Within r2SCAN, an extra Mo atom in amorphous WO3 (charge +6, mean over cells) (remark: a learned potential made the glass) is found to have a Bader charge of Mo at the start of migration of 2.80 e, a net spin moment at the initial site of the migration path of 0.0 μB, a nearest-neighbor distance of Mo in the initial state of migration of 1.71 Å and an E_strain of the glass (initial state of migration) of 12.23 eV.
an extra Mo atom in amorphous Ta3N5 (charge +6, mean over cells) was studied in r2SCAN (remark: a learned potential made the glass), where its Mo Bader charge, transition-state configuration of migration equals 2.17 e, its total magnetisation at the diffusion saddle point equals 0.0 μB, its distance from Mo to its nearest atom at the transition state of migration equals 1.85 Å and its transition-state strain energy of the glass matrix for migration equals 10.18 eV.
an Mo atom added to borophosphosilicate glass (3 B : 2 P : 14 Si) (charge state 0, averaged over the lowest-energy site in each cell) was studied in r2SCAN (remark: the glass is a bond-switching model), where its Bader partial charge of molybdenum equals 2.09 e and its total magnetization equals 0.0 μB.
A Mo atom (bonded to 6 F, and to As of the surface) of intact adsorbed MoF6 on bare, unpassivated (110) GaAs (coverage 0.74 × 10¹⁴ cm⁻²) was studied in r2SCAN on r2SCAN+rVV10 geometries (remark: less sure, as electrons probably drifted into a level that the hole pulls down), where its atoms-in-molecules (AIM) charge on Mo with the core vacancy present and its charge counted equals 2.49 e and its adsorbate Bader electron gain in the core-hole state (overstates charge transfer) equals 1.01.
Within r2SCAN, a Mo atom (bonded to 2 O at 2.06 to 2.09 Å and 9 Mo at 2.64 to 3.48 Å; bonded to the added O; in the electrode's outer plane) at interstitial O (1.5 Å outside the electrode's outer plane) in a stack of sandwich of m-phase HfO2(010) between molybdenum (110) slabs (oxygen content raised by 5.6 atoms per nm²) (remark: one small model of the interface) is found to have a Bader charge on Mo in the ground state of 0.56 e.
A Mo atom (in C8H24MoN4; bonded to 4 N, and to 2 O of the surface) of reacted Mo(NMe2)4 (inserted into a surface Si-O bond) on am-SiO2 with a surface F concentration of 4.1 at./nm² (coverage 0.69 × 10¹⁴ cm⁻²) was studied in r2SCAN on r2SCAN+rVV10 geometries (remark: one small patch, and a learned potential made the glass; the surface is metastable, as it has a lower form; other products may be lower), where its Bader charge on Mo in the ground state equals 1.89 e, its atoms-in-molecules (AIM) charge on Mo with the core vacancy present and its charge counted equals 1.69 e and its adsorbate Bader electron gain in the core-hole state (overstates charge transfer) equals 0.16.
Within r2SCAN on r2SCAN+rVV10 geometries, a surface Mo atom (bonded to O and 10 Mo, and to C and O of the adsorbate; 1.1 Å below the adsorbate-free surface's top heavy atom; one of 3 alike) beside intact adsorbed tricarbonyl(1,3-cyclohexadiene)ruthenium on half-monolayer (2×1) phase of O in triply coordinated sites on Mo(110) (coverage 0.89 × 10¹⁴ cm⁻²) (remark: a bond of the surface opens) is found to have a Bader charge on Mo in the ground state of 0.61 e, an atoms-in-molecules (AIM) charge on Mo with the core vacancy present and its charge counted of 0.17 e and a full span of initial-state Mo 3d5/2 XPS shifts within the set of like atoms (highest − lowest) of 0.19 eV.
Vacancy-mediated migration of Mo in orthorhombic Ni2Si in Pnma, No. 62 (Ni sublattice, paired with V_Ni, lattice parameters b < a < c) was studied in r2SCAN, where its molybdenum Bader net charge in the minimum-energy state equals 0.48 e, its magnetic moment of the molybdenum atom in the minimum-energy configuration equals 0 μB, its ground-state relaxation volume equals 2.1 Å^3, its nearest molybdenum-silicon separation in the lowest-energy state equals 2.45 Å and its nearest molybdenum-nickel separation in the lowest-energy state equals 2.62 Å.